amorphous In-Ga oxide (In:Ga = 2:1), O atom (bonded to 3 In and 1 Ga; 2.56 Å from the defect) at an O vacancy (charge 0; the missing O was bonded to 2 In and 1 Ga; nearest metals Ga at 1.7 Å, In at 1.9 Å, In at 2.4 Å, In at 3.0 Å and Ga at 3.1 Å)
functional: DFT (r2SCAN)
remark: such values missed their lab check; a learned potential made the glass
oxygen-17 quadrupolar coupling C_Q: 1.72 MHz
η (EFG): 0.21

amorphous multicomponent oxide with In, Ga and Zn cations in a mole ratio of 1:4:1, O atom (bonded to 2 Ga and 1 Zn at 1.83 to 1.96 Å), undefected host, quenched structure no. 3
functional: HSE06 on r²SCAN geometries
remark: such values missed their lab check; a learned potential made the glass
oxygen-17 quadrupolar coupling C_Q: 5.64 MHz